With DD-r2SCAN, we obtain for Mn on Ga's site next to a vacancy of N in wurtzite GaN [P63mc] (net spin 5 μB at charge 0 and 4 μB at charge -1) (remark: such values missed their lab check) a vertical photoionization energy for electron emission from charge state -1 of 1.13 eV and a vertical PL energy, valence band hole captured by the defect at q = -1 of 2.56 eV.
Calculations on the N–H complex (N_O–H_i) in bixbyite In2O3 (net spin 1 μB at charge +1 and 0 μB at charge 0, in a metastable form at charge 0) with r²SCAN (remark: one charge is never the lowest (negative U); such energies were too low in their lab check) yield a vertical photoionization energy for electron emission from charge state 0 of 1.54 eV.
Calculations on the Sn–Li complex (Sn_Hf–Li_i) in baddeleyite-type HfO2 (net spin 0 μB at charge +1 and 1 μB at charge 0) with HSE06 (remark: one charge is never the lowest (negative U); such energies were too low in their lab check) yield a vertical photoionization energy for electron emission from charge state 0 of 2.55 eV.
Calculations on Hf on In's site next to interstitial O in InGaZnO4 [P2/m] (with its cations ordered, on the In site with 6 O neighbours at a mean 2.19 Å, net spin 1 μB at charge 0 and 0 μB at charge -1) with DD-r2SCAN (remark: one charge is never the lowest (negative U); such values missed their lab check) yield a vertical photoionization energy for electron emission from charge state -1 of 2.61 eV and a vertical PL energy, valence band hole captured by the defect at q = -1 of 1.47 eV.
Calculations on P on S's site in zinc-blende ZnS [F-43m] (net spin 0 μB at charge +1 and 1 μB at charge 0) with r²SCAN (remark: the spin is unsure; one charge would lose its carrier to a band; such energies were too low in their lab check) yield a vertical photoionization energy for hole emission from charge state +1 of 2.68 eV.
Calculations on a vanadium-for-Y substitution in cubic Y2O3 [Ia-3] (on the Y site with 6 O neighbours at a mean 2.28 Å, net spin 1 μB at charge +3 and 0 μB at charge +2) with DD-r2SCAN (remark: the host also self-traps holes; such values missed their lab check) yield a vertical photoionization energy for hole emission from charge state +3 of 2.47 eV.
With r²SCAN, we obtain for the C–vacancy complex (C_O–V_O) in β-Ga2O3 [C2/m] (on the O site with 3 Ga neighbours at a mean 1.91 Å and the O site with 4 Ga neighbours at a mean 2.01 Å, net spin 1 μB at charge -1 and 0 μB at charge -2, in a metastable form at charge -2) (remark: one charge is never the lowest (negative U); such energies were too low in their lab check) a vertical photoionization energy for electron emission from charge state -2 of 0.99 eV.
Calculations on the N–H complex (N_As–H_i) in ZB GaAs (net spin 1 μB at charge 0 and 0 μB at charge -1, in a metastable form at charge -1) with HSE06 (remark: such energies were too low in their lab check) yield a vertical photoionization energy for electron emission from charge state -1 of 0.34 eV and a vertical PL energy, valence band hole captured by the defect at q = -1 of 1.01 eV.